With transition-state theory on ωB97M-V//r2SCAN+rVV10, we obtain for the reaction O-H* + Ru(EtCp)2 → O-Ru(EtCp)* + EtCpH (Ru(EtCp)2 = bis(ethylcyclopentadienyl)ruthenium) at a full inhibitor layer of HCOOH (bound by HCOOH + OH* → CHO2* + H2O; 1.4 per nm²), less one molecule per cell, on methylated a-SiO₂ (SiOCH model) with 2.8 Si-CH₃ and 1.4 OH per nm² (1.45 nm² cell, gas at 10 Pa) (remark: not checked against measurements; one patch of a glass that a learned potential made; the slab may have a lower form; with estimated vibrations) a log10 of the net rate per site in s⁻¹, ignoring competing reactions (150 °C) of -25.8, a log10 of the net rate per site in s⁻¹, ignoring competing reactions (250 °C) of -20.9 and a log10 of the net rate per site in s⁻¹, ignoring competing reactions (350 °C) of -17.6.
Calculations on the reaction RuO4 → RuO3* + O* at a full inhibitor layer of methanethiol (bound by MeSH → CH3S* + ½ H2; 6.3 per nm²) on clean Ru(0001) surface (1.57 nm² cell, gas at 10 Pa) with transition-state theory on optB88-vdW//r2SCAN+rVV10 (remark: not checked against measurements; an unconfirmed saddle; other bonds change too; the adsorbed precursor is ionized, so this holds only at about one per cell; the inhibitors move aside, over an unknown barrier; with estimated vibrations) yield a log10 of the net rate per site in s⁻¹, ignoring competing reactions (150 °C) of 4.3, a log10 of the net rate per site in s⁻¹, ignoring competing reactions (250 °C) of 4.3 and a log10 of the net rate per site in s⁻¹, ignoring competing reactions (350 °C) of 4.2.
With transition-state theory on HSE06-D3(BJ)//r2SCAN+rVV10, we obtain for the reaction RuCpEt(CO)2 → RuC9H10O2* (in which the surface's Si-N bond parts; RuCpEt(CO)2 = dicarbonyl(cyclopentadienyl)(ethyl)ruthenium) on amorphous Si3N4 with 4.3 NH2 and 4.3 NH per nm² (1.16 nm² cell, gas at 10 Pa) (remark: r2SCAN+rVV10 missed its lab check on sticking probabilities; its edge-sharing tetrahedra may be unusually reactive; one patch of a glass that a learned potential made; the product can fall back, so it assumes a further step that takes 1 s; the slab has a lower form) a log10 of the net rate per site in s⁻¹, ignoring competing reactions (150 °C) of -6.7, a log10 of the net rate per site in s⁻¹, ignoring competing reactions (250 °C) of -6.9, a log10 of the net rate per site in s⁻¹, ignoring competing reactions (350 °C) of -8.2 and a log10 of the net rate per site in s⁻¹, ignoring competing reactions (450 °C) of -9.2.
Calculations on the reaction [C2H5O]* + Ru(tmm)(CO)3 → [C2H5O]Ru(tmm)(CO)2* + CO (Ru(tmm)(CO)3 = tricarbonyl(trimethylenemethane)ruthenium) at a full inhibitor layer of ethanol (bound by EtOH → C2H5O* + ½ H2; 6.7 per nm²) on clean W(110) surface (1.48 nm² cell, gas at 10 Pa) with transition-state theory on r2SCAN+rVV10 (remark: not checked against measurements; from a constrained structure, not a true saddle; the final products' energy is unknown; with estimated vibrations) yield a log10 of the net rate per site in s⁻¹, ignoring competing reactions (150 °C) of -61.7, a log10 of the net rate per site in s⁻¹, ignoring competing reactions (250 °C) of -50.7 and a log10 of the net rate per site in s⁻¹, ignoring competing reactions (350 °C) of -43.1.
Calculations on the reaction Mo(NMe2)4 → Mo(NMe2)3* + NMe2* (with one of the surface's OH pulled off it and onto the Mo in the product's settled form, so that the unit has no bond to the surface; Mo(NMe2)4 = tetrakis(dimethylamido)molybdenum) on amorphous Al₂O₃ surface bearing 7.2 OH groups per nm² (1.11 nm² cell, gas at 10 Pa) with transition-state theory on r2SCAN+rVV10 (remark: this method missed its lab check on sticking probabilities; a higher saddle may lie on the way; a lower, reacted state exists; a product has no bond to the surface, and might desorb; a structure isn't fully relaxed; crowded by its periodic images; one patch of a glass that a learned potential made; other bonds change too; the product can fall back, so it assumes a further step that takes 1 s; the slab has a lower form; with estimated vibrations) yield a log10 of the net rate per site in s⁻¹, ignoring competing reactions (150 °C) of -10.9, a log10 of the net rate per site in s⁻¹, ignoring competing reactions (250 °C) of -12.3, a log10 of the net rate per site in s⁻¹, ignoring competing reactions (350 °C) of -13.3 and a log10 of the net rate per site in s⁻¹, ignoring competing reactions (450 °C) of -14.0.
Calculations on the reaction O-H* + Hf(MeCp)2Me(OMe) → O-Hf(MeCp)2(OMe)* + CH4 (Hf(MeCp)2Me(OMe) = methoxo(methyl)bis(methylcyclopentadienyl)hafnium) at a full inhibitor layer of acetic acid (bound by AcOH + OH* → C2H3O2* + H2O; 6.7 per nm²), less one molecule per cell, on amorphous HfO2 with 6.7 OH per nm² (1.19 nm² cell, gas at 10 Pa) with transition-state theory on HSE06-D3(BJ)//r2SCAN+rVV10 (remark: not checked against measurements; a lower path may exist; a spectator ligand has slipped on or left its metal; a surface atom is drawn up, over an unknown barrier; an unconfirmed saddle; one patch of a glass that a learned potential made; with estimated vibrations) yield a log10 of the net rate per site in s⁻¹, ignoring competing reactions (150 °C) of -17.7, a log10 of the net rate per site in s⁻¹, ignoring competing reactions (250 °C) of -15.2 and a log10 of the net rate per site in s⁻¹, ignoring competing reactions (350 °C) of -13.6.
Calculations on the reaction [C6H5S]* + HfCp(NMe2)3 → NMe2* + [C6H5S]Hf(C5H5)(NMe2)2 (HfCp(NMe2)3 = (cyclopentadienyl)tris(dimethylamido)hafnium) at a full inhibitor layer of benzenethiol (bound by PhSH → C6H5S* + ½ H2; 5.4 per nm²), less one molecule per cell, on clean Cu(111) surface (1.48 nm² cell, gas at 10 Pa) with transition-state theory on r2SCAN+rVV10 (remark: not checked against measurements; a higher saddle may lie on the way; a surface atom is drawn up, over an unknown barrier; an inhibitor lifts off the surface, over an unknown barrier; from a constrained structure, not a true saddle; the separated products may be too high; with estimated vibrations) yield a log10 of the net rate per site in s⁻¹, ignoring competing reactions (150 °C) of -30.8, a log10 of the net rate per site in s⁻¹, ignoring competing reactions (250 °C) of -24.5 and a log10 of the net rate per site in s⁻¹, ignoring competing reactions (350 °C) of -20.1.